compound	symmetry	case	theory	remark	result
the aqueous oxidation of the Si-Ge bond of Si(GeH3)3-GeH3 (a cluster model of SiGe) by H2O2 with HF	-	3 further explicit waters, etchant at 1 mol/L, its parts already together, one-step oxidation	ωB97M-V/SMD//B3LYP-D4	this method missed its lab check; the change with temperature is unreliable; ωB97M-V's barriers for Ge and SiGe are far above those from measured etch rates	Gibbs free energy barrier at 80 °C (largest rise from the reactants or any preceding minimum) 158.3 kJ mol⁻¹; per-bond log10 TST rate (rate in s⁻¹) for 1 M preassociated etchant at T = 80 °C -10.5
CoCp2 adsorbed on bare GaN(10-10)	-	undissociated, 1.01 molecules/nm²	r2SCAN+rVV10	not checked against measurements; partly dissociated, with a bond stretched by over 18%	adsorption energy E_ads (negative = exothermic) -1.55 eV
HfZrO4 (hafnium zirconium oxide)	No. 7	W–La defect pair (W_Hf–La_Hf), polar orthorhombic phase, Hf and Zr in alternate (001) planes, charge -2, spin 3/2, about C1 symmetry, nucleus: Zr with 7 O at 2.08 to 2.22 Å, 3.43 Å from the atom with the most spin	PBEsol on HSE06 geometries	not checked against measurements; the sign means little, as η is near 1	⁹¹Zr quadrupole coupling constant CQ -19.5 MHz
the reactant complex of the gas-phase ligand exchange AlH(CH3)2 + Al(N(CH3)2)3 → Al(N(CH3)2)(CH3)2 + AlH(N(CH3)2)2	-	singlet	ωB97X-D3(BJ)	-	S − S(separated reactants) at 298 K and 1 bar -191.1 J/(mol K); Al···Al separation in the additional bonding interaction between the two reactants 2.67 angstrom; Mayer bond order of the additional Al–Al bond between the two reactants 0.14; internuclear distance R(C–Al) of the additional bond between the two reactant fragments 2.13 angstrom; Mayer bond order of the extra carbon–aluminum bond connecting the two reactant fragments 0.66; net charge of the first reactant fragment from Hirshfeld population analysis -0.02 e
Si–H bond breaking in the native-oxide-on-silicon model Si(OSiH3)2(SiH3)–H by the HF2⁻ anion and NH4⁺ cation in aqueous solution	-	reactants plus 3 explicit H2O, preformed etchant complex conc. 1 M, associative mechanism	B3LYP-D4/C-PCM	this method missed its lab check	rise in G at 25 °C evaluated between the same two points as the ωB97M-V barrier 80.5 kJ mol⁻¹
vapor-phase exchange reaction [Ir(hfac)(CO)2] + Al(CH3)3 → Ir(CH3)(CO)2 + [Al(hfac)(CH3)2]	-	hfac: hexafluoroacetylacetonate	transition-state theory with Eckart tunneling on r2SCAN-D4//ωB97X-D3(BJ)	not checked against measurements; overstated, as the saddle lies below the reactants; the pair may be trapped as a complex	log10 k_HPL at 100 °C (k in cm³/molecule/s) -17.5; log10 k_HPL at 200 °C (k in cm³/molecule/s) -17.1; log10 k_HPL at 300 °C (k in cm³/molecule/s) -16.8; log10 k_HPL at 400 °C (k in cm³/molecule/s) -16.6
non-crystalline In-Zn oxide of metal composition In:Zn = 2:1	-	O atom (bonded to 1 In and 3 Zn at 1.95 to 2.18 Å), non-defective cell, melt-quench realization 4	HSE06 on r2SCAN geometries	such values missed their lab check; a learned potential made the glass	¹⁷O QCC (C_Q) 3.02 MHz
non-crystalline In-Zn oxide of metal composition In:Zn = 1:2	-	O atom (neighbours Zn at 1.83 Å (which has 3 O), Zn at 2.07 Å (4 O), Zn at 2.08 Å (4 O), Zn at 2.09 Å (4 O); 2.38 Å from the defect) at an O vacancy (charge +2; the missing O was bonded to 1 In and 3 Zn; nearest metals Zn at 2.1 Å, Zn at 2.3 Å, In at 2.6 Å, Zn at 2.9 Å and Zn at 2.9 Å)	LAK with a full core hole on r2SCAN geometries	such values missed their lab check; a learned potential made the glass	defect-induced shift of the same atom's O K-edge onset -0.66 eV; O K-edge absorption centroid shift relative to the same atom without the defect -0.52 eV
4H-SiC	P63mc	As on Si's site next to Mg on Si's site, 4H polytype, charge 0, spin 1/2, on the quasi-cubic site of Si and the quasi-cubic site of Si, about C1 symmetry, nucleus: As with 4 C at 1.86 to 1.93 Å, part of the defect, 5.01 Å from the atom with the most spin	PBEsol on HSE06 geometries	-	CQ(⁷⁵As) -38.2 MHz; site spin magnetisation (Voronoi-cell integration) 0.002 electrons
Sb2Te3	-	recoiling Sb atom, tetradymite structure, bonded to 6 Te, 140-atom cell at 0 K, at r2SCAN+rVV10's lattice, kicked along [-1 0.39 0.61 0.14], 19° from pointing at a bonded neighbour, on a line that passes 1.0 Å from the Te atom 2.8 Å ahead, one trajectory after a recoil of 20.6 eV	RPBE on r2SCAN geometries	not checked against measurements	E_stored (relaxed defect configuration) 0.90 eV
AlH(CH3)2_ads → AlH(CH3)_ads + CH3_ads on the Al/Ni-terminated (110) face of NiAl (areal density of preadsorbed Ni = 22.4 nm⁻²)	-	0.94 nm² of surface per periodic cell	r2SCAN+rVV10//rev-vdW-DF2	the same calculation in rev-vdW-DF2 missed its lab check on clean surfaces' barriers; may include the slab's own magnetism; an adsorbed state may be short-lived; the surface itself rearranges; the program warned about an electronic state; the layer rearranges into a lower form than its reference	activation barrier for the back reaction starting from separately adsorbed products 0.52 eV
C	Fd-3m	Li on C's site, net spin 3 μB at charge 0 and 2 μB at charge -1	DD-r2SCAN	the spin is unsure	E(0/-1) - E_VBM 2.55 eV; E_CBM - E(0/-1) 3.03 eV